First-principles data

* trigonal ordered Mg₀.₂Zn₀.₈S in P3m1, free holes: HSE06+SOC S (900 K, doping 1e+18 cm⁻³) 698 μV K⁻¹, S (900 K, doping 1e+19 cm⁻³) 501 μV K⁻¹, S (900 K, doping 1e+20 cm⁻³) 308 μV K⁻¹, S (900 K, doping 1e+21 cm⁻³) 143 μV K⁻¹